Simulation summary

| crystal | theory | binding energy [eV] | log10 of the threshold drift in mV | log10 of the gate leakage in A/cm² | log10 of the telegraph noise in µV |
|---|---|---|---|---|---|
| isolated zirconium in 3.25-nm-thick HfO2 atop 1.4-nm-thick SiO2 with a dipole potential step of +0.4 V | VASP (PBEsol, Makov-Payne) | 0.000 | -0.673 | -4.77 | 2.28 |